Simulation summary

4H-SiC (space group P6$_{3}$mc, hexagonal), As$_{Si}$-V$_{C}$ complex, 4H polytype, charge 0, spin 1/2, on the hexagonal site of Si and the quasi-cubic site of C, about Cs symmetry, nucleus: Si with 4 C at 1.88 to 1.89 Å, 3.05 Å from the atom with the most spin
functional: DFT-HSE06
spin density integrated over the atom's Voronoi cell: 0.017 electrons
PAW-sphere s spin population of the atom: 0.003 electrons
PAW-sphere p spin population of the atom: 0.007 electrons
atomic d spin population ρ$_{d}$ (PAW sphere): 0.002 electrons

diamond cubic Si, Ga$_{Si}$-Sn$_{Si}$ complex, charge 0, spin 1/2, about C3v symmetry, nucleus: Si with 4 Si at 2.35 to 2.36 Å, 3.87 Å from the atom with the most spin, mean of 3 alike
functional: DD-PBE0 on HSE06 geometries
remark: probably depends on the cell's size
spin density integrated over the atom's Voronoi cell: 0.025 electrons

beta-Si$_{3}$N$_{4}$, V$_{Si}$-O$_{i}$ complex, charge +3, spin 1/2, about C1 symmetry, nucleus: Si with 4 N at 1.71 to 1.77 Å, 2.68 Å from the atom with the most spin
functional: DFT-HSE06
spin density integrated over the atom's Voronoi cell: 0.018 electrons
PAW-sphere s spin population of the atom: 0.004 electrons
PAW-sphere p spin population of the atom: 0.009 electrons
atomic d spin population ρ$_{d}$ (PAW sphere): 0.004 electrons

α-quartz SiO$_{2}$ (space group P3$_{2}$21, trigonal), O$_{i}$ defect, charge +1, spin 1/2, about C1 symmetry, nucleus: Si with 4 O at 1.57 to 1.78 Å, 1.78 Å from the atom with the most spin
functional: PBEsol on HSE06 geometries
spin density integrated over the atom's Voronoi cell: -0.001 electrons

monoclinic HfO2 (space group P21/c), Ti on Hf's site, charge -2, spin 1, about C1 symmetry, nucleus: Ti with 7 O at 2.14 to 2.34 Å, part of the defect and with the most spin
functional: DD-PBE0 on HSE06 geometries
spin density integrated over the atom's Voronoi cell: 1.599 electrons

cubic diamond (C), Cl$_{C}$ defect, charge -2, spin 1/2, about Cs symmetry, nucleus: C with 3 C at 1.48 to 1.49 Å and 1 Cl at 2.06 Å, with the most spin
functional: r2SCAN on HSE06 geometries
spin density integrated over the atom's Voronoi cell: 0.510 electrons

monoclinic ZrO$_{2}$ (space group P2$_{1}$/c, monoclinic), C$_{O}$-V$_{O}$ complex, charge -1, spin 1/2, on the O site with 4 Zr at a mean 2.21 Å and the O site with 3 Zr at a mean 2.09 Å, about C1 symmetry, nucleus: Zr with 6 O at 2.04 to 2.28 Å, with the most spin
functional: r2SCAN on HSE06 geometries
spin density integrated over the atom's Voronoi cell: 0.331 electrons

alpha-Al2O3 (space group R-3c), vacancy of O next to a vacancy of O, charge -1, spin 1/2, about Ci symmetry, nucleus: Al with 5 O at 1.88 to 1.98 Å, 2.86 Å from the atom with the most spin, mean of 2 alike
functional: PBEsol on HSE06 geometries
spin density integrated over the atom's Voronoi cell: 0.028 electrons

orthorhombic Si$_{2}$N$_{2}$O (space group Cmc2$_{1}$, orthorhombic), B$_{Si}$-H$_{i}$ complex, charge -1, spin 1/2, about C1 symmetry, nucleus: Si with 1 O at 1.63 Å and 3 N at 1.72 to 1.73 Å, 2.84 Å from the atom with the most spin
functional: PBEsol on HSE06 geometries
remark: this charge is never the stable one
spin density integrated over the atom's Voronoi cell: 0.000 electrons

zinc-blende SiGe (space group F-43m), P on Si's site next to interstitial H, an ordered alloy, charge +1, spin 1/2, about C3v symmetry, nucleus: Ge with 4 Si at 2.39 to 2.40 Å, 3.62 Å from the atom with the most spin, mean of 3 alike
functional: DD-PBE0 on HSE06 geometries
remark: this charge is never the stable one
spin density integrated over the atom's Voronoi cell: 0.023 electrons